DFT results

With r2SCAN+rVV10, we obtain for NbIn31Sb32 (P-43m) a G-modulus of 22 GPa and a Young's modulus (Y) of 57 GPa. Calculations on Mn3Pd5 (Cmmm) with r2SCAN yield a G-modulus of 63 GPa and a Young's modulus (Y) of 167 GPa. Calculations on CsBeAsO4 (Pna21) with r2SCAN yield a G-modulus of 31 GPa and a Young's modulus (Y) of 79 GPa. With r2SCAN, we obtain for FeCo10B3 (Fm-3m) a G-modulus of 85 GPa and a Young's modulus (Y) of 226 GPa. Calculations on RuIn15Sb8P8 (C2) with r2SCAN+rVV10 yield a G-modulus of 24 GPa and a Young's modulus (Y) of 62 GPa. With r2SCAN+U, we obtain for monoclinic erbium nickelate a G-modulus of 92 GPa and a Young's modulus (Y) of 239 GPa. With r2SCAN+rVV10, we obtain for BC18O2F15 (P-1) a G-modulus of 4 GPa and a Young's modulus (Y) of 11 GPa. Calculations on Zr3FeSi3 (C2/m) with r2SCAN yield a G-modulus of 95 GPa and a Young's modulus (Y) of 235 GPa. Calculations on La3BiS6 (P2_1/m) with r2SCAN yield a G-modulus of 33 GPa and a Young's modulus (Y) of 85 GPa. With r2SCAN, we obtain for Sc2TiO5 (Cmc2_1) a G-modulus of 71 GPa and a Young's modulus (Y) of 188 GPa. With r2SCAN, we obtain for TaMo2 (I4/mmm) a G-modulus of 116 GPa and a Young's modulus (Y) of 301 GPa. Calculations on SrRhGa4Ge2 (P4/mmm) with r2SCAN yield a G-modulus of 23 GPa and a Young's modulus (Y) of 62 GPa.